First-principles data

SnS monolayer (SnS structure type), +2% zigzag strain, transverse lattice parameter fixed, optimized from a polar starting geometry by PBEsol (remark: not checked against measurements; another form is lower than the polar one) => armchair-direction 2D stress (positive in tension) 0.38 N/m, normal component of the 2D stress tensor along zigzag (tension-positive convention) 0.87 N/m
two-dimensional GeS monolayer with the SnS-type lattice, -2% zigzag strain, transverse lattice parameter fixed, optimized from a polar starting geometry by LDA (remark: not checked against measurements) => armchair-direction 2D stress (positive in tension) -0.68 N/m, normal component of the 2D stress tensor along zigzag (tension-positive convention) -1.27 N/m